First-principles data

rev-vdW-DF2 gives the reaction of adsorbed MoCl4 with adsorbed Si to form adsorbed MoCl3 and adsorbed SiCl on the Si-terminated (110) facet of Mo5Si3 (remark: the barrier may be far too high, as the path may not begin at the reactant's lowest pose; the path may not begin at the reactant's pose) a transition-state Mo–Cl bond length for the bond being broken of 2.60 Å, a Cl–Si distance in the transition state, forming bond of 2.46 Å, an abs(ν_imag) at the TS, rigid slab of 38 1/cm, a net Bader charge of the adsorbate at the transition state of -0.88 e and a ΔZPE‡ (forward) of -0.02 eV.